With r2SCAN+rVV10, we obtain for the etch step Cl2(g) → Cl (near the surface, with no covalent bond to it) + Cl (on a further Si), with none of the surface's bonds parted (the first reaction of Cl2 near the Si-Ge back bond of (*Ge)SiCl3; once the site has reacted with 2 Cl2; Ge in place of three of the site's Si neighbours) on mono-Cl-terminated Si(100)-(2×1) (one Cl bonded to each dimer atom) (1.18 nm² cell) (remark: this method missed its lab check on barriers; a higher saddle may lie on the way; another bond may react more easily; includes the strain of a crowded layer) an intrinsic activation energy (relative to the adsorbed reactant) of 1.24 eV, an ETS − E_separated reactants of 1.04 eV and an effective barrier, defined as the largest rise from any state to a later state of 1.24 eV.